CdK2I2F2 in I4/mmm; optB86b-vdW; ΔEf -1.90 eV/atom
In2BaTe4 in Cccm; r²SCAN+rVV10; lowest optical phonon frequency ω_opt(Γ) 31 cm^-1; highest optical phonon frequency for q → 0 including the nonanalytic term 196 cm^-1
MoTaHf in I4mm; r2SCAN; theoretical density 13.74 g cm⁻³; ΔE vs. competing phases 79 meV per atom; cohesive energy 6.70 eV/atom; density of states at the Fermi level 1.23 per eV per atom
GeAs4Te7 in P-3m1; optB86b-vdW; computed Eg 0.17 eV
ZnNaP in P4/nmm; PBEsol; net magnetic moment μ 0.00 μB per atom
filled skutterudite Os4CaSb12; PBEsol, at 300 K with vibrations; PBEsol volume at room temperature including vibrational effects 24.00 Å^3/atom
Na4LiIO6 in C2/m; r2SCAN; net magnetic moment μ 0.00 μB per atom
CsRh2As2 in I4/mmm, wavelength: 633, thickness: 10; r²SCAN+rVV10, from the optical spectrum; intraband plasma frequency 3.32 eV
silicon(IV) sulfide in P2_1/c; r²SCAN+rVV10; net magnetic moment μ 0.00 μB per atom
AlZnCoTi in F-43m; r²SCAN+rVV10; net magnetic moment μ 0.00 μB per atom
PdCaP in P-6m2; r²SCAN, for the best-conducting or the mean polarisation; ħω at interband Im ε = 1 (best-conducting or mean polarization) 0.64 eV; energy of the first plasmon for the polarisation of highest conductivity or averaged over polarisations 3.75 eV
ZnSeO4 in Cmcm; HSE06; computed Eg 4.24 eV
AcCoPb2 in Cmcm; PBEsol; theoretical density 11.30 g cm⁻³; density of states at the Fermi level 0.68 per eV per atom
beta-silver(I) iodate; HSE06; computed Eg 3.21 eV; vs observed: AgIO3 (Pca21): band gap = 3.4 eV (approximate value)
Zn4CaO5 in I-4; HSE06; computed smallest direct gap 3.04 eV; theoretical density 4.93 g cm⁻³; ΔE vs. competing phases 52 meV per atom
Pt6HgIn5 in P-6m2; r²SCAN+rVV10; spin polarization of the current (negative for minority spin) 0.0 %; Fermi velocity (RMS average) 8.61 10⁵ m/s; ħω_p (minimum over directions) 2.75 eV; bulk resistivity times mean free path, ρ0λ 17.7 10⁻¹⁶ Ω m²; product of bulk resistivity and mean free path along the most favourable axis 7.3 10⁻¹⁶ Ω m²; product of bulk resistivity and mean free path along the least favourable axis 59.8 10⁻¹⁶ Ω m²
NbCu2AgSe4 in P-42m; r2SCAN; volume per atom 24.8 Å^3/atom
Ni3P in I-4; r2SCAN; net magnetic moment μ 0.00 μB per atom
Mn2Ba2SbPF2 in P4mm; r2SCAN; m*_DOS,e 1.43 m0; lightest principal electron mass 1.05 m0; heaviest principal electron mass 6.52 m0; splitting between the lowest and next conduction bands at the conduction band minimum 0.10 eV; m*_DOS,h 2.11 m0; hole effective mass in the lightest direction 0.37 m0
AgNbMoO6 in P-421m; BEEF-vdW; net magnetic moment μ 0.00 μB per atom
BaOsN2 in P4/mmm; r2SCAN; volume per atom 16.4 Å^3/atom
Sc3InO in Pm-3m; PBEsol; theoretical density 5.20 g cm⁻³; density of states at the Fermi level 0.62 per eV per atom
In2Pd2Sr in I4/mmm; r2SCAN; total solar absorptance of a smooth, flat surface 32 %; LSPR quality factor −ε′/ε″ (λ = 633 nm) 0.95; 633 nm reflectivity 69 %; visible light transmittance of a film 10 nm thick 47 %
Tc6BaAs6 in P-6; the learned potential PET-MAD, at its own relaxed structure and not DFT's; volume V after geometry optimisation with a machine-learned force field 22.90 Å^3/atom; formation energy from a machine learning potential at its own optimized geometries -0.343 eV/atom; formation energy with respect to competing phases, with relaxations and energies from the same ML interatomic potential 138 meV per atom
Zn4PTe2I in I-4; r2SCAN; ΔEf -0.50 eV/atom
HfVSb in I4/mmm; r2SCAN; total solar absorptance of a smooth, flat surface 47 %; LSPR quality factor −ε′/ε″ (λ = 532 nm) 0.00; 532 nm reflectivity 49 %; visible light transmittance of a film 10 nm thick 26 %
CuLi2Si2 in I4_1/amd, wavelength: 633, thickness: 10; r2SCAN; minimum plasma frequency over polarization directions 4.40 eV; 633 nm reflectivity 36 %; LSPR quality factor −ε′/ε″ (λ = 633 nm) 0.32; color coordinate L* 55; CIELAB a* 16; CIELAB b* -14
K3Na3NO2Br5 in P-1; r2SCAN; ΔEf -1.62 eV/atom
PbMn2As2 in P-3m1; r²SCAN+rVV10; theoretical density 6.92 g cm⁻³; ΔE vs. competing phases 57 meV per atom; cohesive energy 3.54 eV/atom
Cu2BaO2 in I4_1/amd; r2SCAN; m*_DOS,e 0.412 m0; lightest principal electron mass 0.297 m0; heaviest principal electron mass 0.839 m0; splitting between the lowest and next conduction bands at the conduction band minimum 0.75 eV; m*_DOS,h 2.134 m0; hole effective mass in the lightest direction 0.725 m0
Li2HgGeTe4 in I-4; r²SCAN+rVV10; theoretical density 5.33 g cm⁻³; ΔE vs. competing phases 15 meV per atom; cohesive energy 2.75 eV/atom
CsTaB6O12 in R-3c; r²SCAN+rVV10; net magnetic moment μ 0.00 μB per atom